* ScOI (space group C2/m), -3% biaxial strain in the (100) plane, other dimensions held: PET-MAD-S 1.6+D3(BJ) (machine-learned potential) strain energy per atom 21.82 meV atom⁻¹, average in-plane stress (tensile positive) -5.662 GPa
* tetragonal PtPd<sub>2</sub>Cu<sub>9</sub> (space group P4/mmm), -1% uniaxial strain along [100]: EAM (force field) strain energy per atom 0.171 meV atom⁻¹, uniaxial tensile stress (negative in compression) -0.453 GPa
* tetragonal PtRhCo<sub>8</sub> (space group P4/m), +2% biaxial strain in the (001) plane: SevenNet-l3i5 (machine-learned potential) strain energy per atom 3.010 meV atom⁻¹, average in-plane stress (tensile positive) 1.866 GPa
* A15 Ta<sub>3</sub>Au (space group Pm-3n), -2% biaxial strain in the (111) plane: PET-OMat-S (machine-learned potential) strain energy per atom 5.962 meV atom⁻¹, average in-plane stress (tensile positive) -2.909 GPa